DFT results

Compound, Symmetry, System, Theory, Remark, Result
Pt2NiCu3, C2/m, "(100) surface, 11.7 Å film", r²SCAN+rVV10, -, work function 4.9 eV
HfZr4TiN6, P3m1, "Se substituting for N (site 1 of 6), 1 in 18", HISS, -, D(E) averaged from about 0.4 eV below to about 0.4 eV above E_F 0.257 states/eV per atom
SnYMg14, "Amm2, #38", -, HSE03, -, D(E) averaged from about 0.4 eV below to about 0.4 eV above E_F 0.424 states/eV per atom
Hg2CdSe3(010) slab, "Cc, #9", d_slab = 6.5 Å, HISS, -, calculated smallest valence-to-conduction band gap at the same k-point 1.919 eV
Co5Nb(100) slab, "Cmmm, #65", d_slab = 7.1 Å, DFT-r2SCAN, -, D(E) averaged from about 0.2 eV below to about 0.2 eV above E_F 0.763 states/eV per atom; spin polarization around the Fermi energy -16.41 %; largest local spin magnetic moment μ_spin 1.978 μ_B
TiVNi2SiGe3, C2/m, -, MACE-MPA-0 (machine-learned potential), -, elastic Debye temperature θ_D 342.2 K
body-centered cubic tantalum, -, -, MN12-L, -, D(E) averaged from about 0.4 eV below to about 0.4 eV above E_F 1.263 states/eV per atom
AgAuMg2, -, "thin (110)-oriented layer, ~9 Å thick, outermost Ag replaced by Cu", HSEsol, doubtful, D(E) averaged from about 0.2 eV below to about 0.2 eV above E_F 0.306 states/eV per atom
Ta2AlLaO8, "Cm, #8", -, DFT-PBEsol, -, calculated largest spacing between adjacent energy levels near the Fermi level 3.406 eV; calculated occupied-unoccupied gap 3.406 eV
SrPdZnSn2, P4/nmm, "(100) surface, 6.8 Å film", DFT-PBEsol, -, specific surface energy 0.9 J m⁻²
RhLiNa2H6, "Fm-3m, #225", -, GW (G0W0 from r²SCAN), -, calculated band-gap energy 4.9 eV
Ni3Sb2As2, "P2_1/c, #14", -, DFT-r2SCAN, -, min. internuclear distance 2.326 Å
Cu4Ni3Co, "Cmm2, #35", "V_Co (q = 0), supercell size: 32 atoms", DFT-r2SCAN, -, D(E) averaged from about 0.4 eV below to about 0.4 eV above E_F 0.813 states/eV per atom; spin polarization around the Fermi energy -56.75 %; net magnetic moment of the simulation cell (spin only) 11.71 μ_B; largest local spin magnetic moment μ_spin 2.037 μ_B
PdEuP, "P6_3/mmc, #194", "As_P, substituted fraction x = 1/8", DFT-PBEsol, -, D(E) averaged from about 0.4 eV below to about 0.4 eV above E_F 2.482 states/eV per atom; spin polarization around the Fermi energy 87.30 %; net magnetic moment of the simulation cell (spin only) 52.95 μ_B; largest local spin magnetic moment μ_spin 6.625 μ_B
Co3V, -, "thin (0001)-oriented layer, ~14 Å thick, outermost Co replaced by Fe", DFT-r2SCAN, doubtful, magnetic moment per atom 0.7 Bohr magnetons per atom
GaAlAs2, Cm, "neutral As-on-Ga antisite, 40-atom cell, from the pure elements", DFT-HSE06, doubtful: it includes the strain energy of another functional's geometry, formation enthalpy 0.5 eV
CuAg4(110) slab, "P4/mmm, #123", d_slab = 6.1 Å, DFT-PBEsol, -, work function 4.5 eV
CuAg2Mg(100) slab, "I4/mmm, #139", d_slab = 10.0 Å, DFT-r2SCAN, -, D(E) averaged from about 0.2 eV below to about 0.2 eV above E_F 0.331 states/eV per atom
IrCo3Te8, C2/m, "sheet, 1 layer", DFT-r2SCAN, doubtful, work function 5.1 eV
tantalum diarsenide (TaAs2), "C2/m, #12", "Ta_As (q = 0) (8-fold site), in the tantalum-rich limit, using a cell of 36 atoms", r²SCAN+D3(BJ), -, formation enthalpy 2.5 eV
Ta2NbAsP2, -, "(010) film, about 15 Å thick ({10-10} on the underlying hexagonal axes)", DFT-HSE06, -, calculated band-gap energy 0.0 eV
SnGeSe4, C2/c, "sheet, 1 layer", rVV10, -, E_vac − E_CBM 5.7 eV
SnAuZr4C2, "P-6m2, #187", "Pt_Au, substituted fraction x = 1/4", DFT-r2SCAN, -, cell length a 3.360 Å; lattice parameter c 14.27 Å; mean dopant–neighbour distance over the 6 closest atoms 2.886 Å; relative change in volume per atom -0.612 %
ordered Sc4.5Al1.5N, "P-3m1, #164", "V_N (q = 0), supercell size: 28 atoms", DFT-PBEsol, -, D(E) averaged from about 0.4 eV below to about 0.4 eV above E_F 0.854 states/eV per atom